Formula & Symmetry & System & Functional & Remark & Formation energy [eV per atom] \\
\hline
La$_{3}$Au$_{2}$Ag$_{3}$ & No. 189 & - & GGA-PBEsol & - & -0.5 \\
ordered Cd$_{0.125}$Hg$_{0.125}$Zn$_{0.75}$Te$_{0.375}$Se$_{0.625}$ & No. 8 & - & GGA-PBEsol & - & -0.5 \\
NiTa2S6 & C2/m & - & GGA-PBEsol & doubtful: it includes the strain energy of another functional's geometry & -1.0 \\
ordered Ba$_{0.5}$Sr$_{0.5}$LiBiTe$_{3}$ & No. 6 & - & MACE-MPA-0 (machine-learned potential) & - & -0.9 \\
Pd$_{5}$Ag$_{2}$CuAuSn$_{3}$ & No. 8 & - & GGA-PBEsol & - & -0.3 \\
La2NiGa10 & I4/mmm & - & r2SCAN meta-GGA & - & -0.5 \\
TaMoS$_{3}$Te & No. 10 & isolated sheet, 1 layer & rVV10 & - & -0.7 \\
Hf$_{6}$RuS & No. 2 & - & HSE06 hybrid DFT & doubtful: it includes the strain energy of another functional's geometry & -0.5 \\
MnCu2Ga & Fm-3m & - & BEEF-vdW & doubtful: it includes the strain energy of another functional's geometry & 0.0 \\
La8Au6LiCu & Fmm2 & - & r2SCAN meta-GGA & - & -0.7 \\
PtAu$_{4}$ & No. 87 & - & BEEF-vdW & doubtful: it includes the strain energy of another functional's geometry & 0.0 \\
Ba$_{2}$SrPb$_{2}$Nb$_{4}$O$_{15}$ & No. 156 & - & mBEEF & doubtful: it includes the strain energy of another functional's geometry & -2.8 \\